Calculated properties

We ran VASP (PBE+U) on Mg in Al34Ga2N36 and found that its Et − Ev is 0.7174 eV, its log₁₀ Cp is -4.64 cm³/s and its emitted photon energy hν is 4.13 eV.
We ran VASP (PBE, initial state) on the NC–Si–O–Si–Br dimer structure strained by +0.5% and found that its ΔEB(N 1s) is -0.77 eV and its left-atom Si 2p core level shift is 0.80 eV.
We ran PBE on H–Si–O–Si–Br dimers at +2% strain and found that its strain plus steric repulsion energy is 0.07 eV per dimer and its E_ion is 5.21 eV.
We ran r2SCAN on the (100) surface of cubic Laves phase SrPd2 in Fd-3m and found that its work function is 3.0 eV.